First-principles data

Calculations on Pd$_3$MoSe$_8$ (R-3, rhombohedral) with GGA-PBEsol yield a V/N of 19 Å³ per atom.
With HSE, we obtain for SrBa$_2$Cl$_6$ (Immm, orthorhombic) a theoretical VBM–CBM gap of 6.7 eV.
Calculations on the CrHf$_2$N$_3$(0 0 1) surface (I4/mmm, tetragonal) (19.7 Å film) with MS-B86bl yield a N(E) within ~0.2 eV of E$_F$ of 0.314 states/eV per atom, a near-E$_F$ spin polarization of 12.50 % and a maximum spin magnetic moment on a single atom of 2.885 Bohr magnetons.
With HSE, we obtain for a neutral Au vacancy (site 5 of 7) in MnAu14Ge (Amm2) (32-atom cell, from the pure elements) (remark: doubtful: it includes the strain energy of another functional's geometry) an energy of formation of 0.2 eV.